compound; space group; case; functional; remark; result
one Co atom coadsorbed with 0.25 monolayer of S on Cu(100); -; -; transition-state theory on RPBE with r2SCAN+rVV10's prefactor; "not checked against measurements; the added element's arrangement is assumed"; "hopping rate per path in the easiest direction at 25 °C 5e-05 s⁻¹; hopping rate per path in the easiest direction at 100 °C 0.14 s⁻¹; hopping rate per path in the easiest direction at 250 °C 1100 s⁻¹; hopping rate per path in the easiest direction at 400 °C 160000 s⁻¹"
H atom trapped in an O vacancy in amorphous In-Ga-Sn-Zn oxide (In:Ga:Sn:Zn = 2:1:1:2); -; +1 charge state, H coordinated to one Ga (1.70 Å) and two In (1.97, 2.25 Å), nearest O 2.66 Å from H; r2SCAN; "a learned potential made the glass; this method's wavenumbers just missed their lab check"; "top harmonic frequency among the H vibrations 1515 cm⁻¹; Bader charge of the hydrogen atom -0.50 e"
amorphous 1:2:1 indium-gallium-zinc oxide; -; "Ga atom (bonded to 4 O; 3.65 Å from the defect) at an O vacancy holding one H (charge -1; as H on metal; the missing O was bonded to 2 In and 1 Ga; nearest metals Zn at 1.6 Å, Ga at 1.7 Å, In at 2.3 Å, In at 2.5 Å and In at 3.7 Å)"; r2SCAN; "not checked against measurements; a learned potential made the glass; metals trap two of the electrons, and in HSE06 such forms are almost never as stable as charge +1; without the cell's charged background, about 0.2 eV higher per unit of positive charge; with the core hole its sign may differ"; "initial-state ΔBE(Ga 1s) vs. the Ga mean in the defect-free film -0.47 eV; Ga 1s binding energy shift in the initial-state approximation, relative to the same atom without the defect -0.16 eV"
a-Ga2O3; -; "Ga atom (bonded to 4 O; to 5 O without the defect; 3.37 Å from the defect) at an O vacancy holding two H (charge 0; as two H on metals; the missing O was bonded to 3 Ga; nearest metals Ga at 1.9 Å, Ga at 2.2 Å, Ga at 2.6 Å, Ga at 2.7 Å and Ga at 2.9 Å)"; r2SCAN; "not checked against measurements; a learned potential made the glass; with the core hole its sign may differ"; "initial-state ΔBE(Ga 1s) vs. the Ga mean in the defect-free film 0.26 eV; Ga 1s binding energy shift in the initial-state approximation, relative to the same atom without the defect 0.13 eV"
MgO; Fm-3m; B on Mg's site next to N on O's site, charge -1, spin 1/2, about Cs symmetry, nucleus: O with 5 Mg at 1.97 to 2.05 Å, 2.89 Å from the atom with the most spin; r2SCAN on HSE06 geometries; this charge is never the stable one; "quadrupolar coupling constant χ of oxygen-17 1.58 MHz; spin-up minus spin-down electron count in the atom's Voronoi cell 0.039 electrons"
amorphous 3:2:1 indium-gallium-zinc oxide; -; "O atom (of a hydroxyl; neighbours In at 2.26 Å (which has 6 O), In at 2.28 Å (7 O), In at 2.39 Å (6 O), In at 2.54 Å (6 O); H at 0.981 Å; 0.98 Å from the defect) at interstitial H (charge +1; as a hydroxyl; nearest metals In at 2.6 Å, In at 2.7 Å, In at 2.7 Å, Ga at 2.8 Å and In at 3.0 Å), 1 eV broadening applied, energy calibrant: measured ZnO peak"; r2SCAN with a full core hole; "such values missed their lab check; a learned potential made the glass"; "onset energy of the oxygen K-edge NEXAFS spectrum at the 0.25 Mb level 533.46 eV; normalized first moment of the O K-edge XAS spectrum over 528–548 eV 539.14 eV; position of the 1st of 3 absorption peaks at the O K edge 536.3 eV; photon energy of O K-edge absorption peak 2 of 3 539.6 eV; E_peak (O K-edge absorption, peak 3 of 3) 545.6 eV"
hydroxylated monoclinic HfO2(-111) surface (terminal OH 2.3 nm⁻², bridging OH 2.3 nm⁻²) after OH-to-Cl substitution of 3.1 nm⁻²; -; recoil ejection of HfCl2 from the surface, one trajectory at a recoil energy of 18.42 eV, collective outward-normal kick to HfCl2 including bridging ligands, 5 Hf-O and 3 Cl-Hf surface bonds, Hf 1.83 Å below the highest atom, 1.31 nm² cell, 0 K, departing species defined as the kicked atoms and any ligands hanging on them, excluding any that split off; r2SCAN molecular dynamics; -; "force pulling the departing fragment back at t = 152.8 fs 2.65 eV/Å; force pulling the departing fragment back at t = 203.8 fs 1.45 eV/Å; force pulling the departing fragment back at t = 268.3 fs 0.18 eV/Å"
a-HfO2/a-InGa3Zn2O8 stack; -; "O atom (bonded to 1 N at 1.49 Å, 1 Ga at 1.91 Å and 1 Zn at 2.19 Å; bonded to the added N; 6.0 Å into the amorphous InGa3Zn2O8 from the other interface) at an O vacancy with added N (charge +1; 6.7 Å into the amorphous InGa3Zn2O8 from the interface) in a stack"; HSE06; "one small model of the interface; includes a wider rearrangement of the stack"; O IAO charge (ground state) -0.55 e
intermediate in the gas-phase ligand-exchange reaction CoCl2 + Zn(C2H5)2 → Co(C2H5)Cl + Zn(C2H5)Cl; -; quartet, with both the old and the new bonds; ωB97X-D3(BJ); -; "Co–Cl distance (bond broken in the reaction) 2.25 Å; Mayer bond index of the Co-Cl bond that the reaction cleaves 0.68; Zn–C distance (bond broken in the reaction) 2.13 Å; Mayer bond index of the Zn-C bond that the reaction cleaves 0.54; separation of the cobalt and carbon atoms between which the reaction forms a bond 2.12 Å; Co–C Mayer BO (bond made in the reaction) 0.56"
hafnon (hafnium orthosilicate); -; Mo in an interstitial position (Mo(i)), lowest-energy state along the hop path; PBEsol; not checked against measurements; "relaxation volume ΔV_rel of the +2 charge state, Fermi energy at the valence band edge 11.7 Å³; relaxation volume in charge state +2 with the Fermi level at the conduction band minimum 19.0 Å³"
rhodium aluminide (RhAl); No. 221; vacancy-assisted Mn migration, on the Rh sublattice, in a pair with one Rh vacancy; PBEsol on r2SCAN geometries; "not checked against measurements; an upper bound; activation energies built on it missed their lab check"; "migration barrier in all three dimensions 3.34 eV; maximum saddle-point energy of the dopant-moving jumps, with the lowest dopant–vacancy pair as zero 3.20 eV"
CH3CH(CH3)OH* → CH3CH(CH3)O* + H* on Ru(0001) with 1.9 chd per nm²; -; 1.59 nm² cell, chd: 1,3-cyclohexadiene; rev-vdW-DF2; "this method missed its lab check on clean surfaces' barriers; the clean surface's cell may differ in width"; E_TS(covered) − E_TS(clean), both relative to the gas phase -0.08 eV